DFT results

Formula, Symmetry, System, Method, Remark, Result
tetragonal Sr2PdNi3Sn4, No. 115, -, LDA, -, electronic density of states near the Fermi level (within about 0.4 eV) 0.617 states/eV per atom
tetragonal HfTiNiSi2, No. 119, "niobium-on-hafnium substitution, site fraction 1/5", r2SCAN, -, theoretical energy gap between occupied and unoccupied states 0.000 eV
Zr3Fe2Cu, P4/mmm, -, LDA, -, volume per atom 15.3 A^3/atom
rhombohedral Rh3In3Ga, No. 166, -, PBEsol, -, electronic density of states near the Fermi level (within about 0.4 eV) 0.502 states/eV per atom; GH 43.55 GPa; VRH-averaged elastic modulus E 119.1 GPa; single-crystal elastic constant C11 234.9 GPa; single-crystal elastic constant C12 118.9 GPa; single-crystal elastic constant C13 98.30 GPa
orthorhombic ordered Na0.125Li0.875O, No. 44, -, LDA, doubtful: it includes the strain energy of another functional's geometry, enthalpy of mixing ΔH_mix from the P42/mnm end members LiO and NaO 10.61 meV/atom
KZrTe2, -, "film with its surfaces parallel to the (11-20) planes, ~8 Å thick, indexed on the ordered crystal's axes, outermost K replaced by Rb", vdW-DF-C09, -, electronic density of states near the Fermi level (within about 0.2 eV) 0.582 states/eV per atom
monoclinic InSbSe, No. 6, "atomically thin sheet, 1-layer slab", PET-OMAD-S+D3(BJ) (machine-learned potential), -, cleaving energy 0.50 J/m2
tetragonal Ru3RhAl4, No. 123, -, SOGGA, -, electronic density of states near the Fermi level (within about 0.2 eV) 0.612 states/eV per atom